DFT results

Formula; Space group; System; Theory; Seebeck coefficient (1e+18 cm⁻³ doping, 600 K) [μV/K]; Seebeck coefficient (1e+19 cm⁻³ doping, 600 K) [μV/K]; Seebeck coefficient (1e+20 cm⁻³ doping, 600 K) [μV/K]
Y2Cu2O2SeS; P4mm; electrons; HSE06 with spin–orbit coupling; -455; -262; -106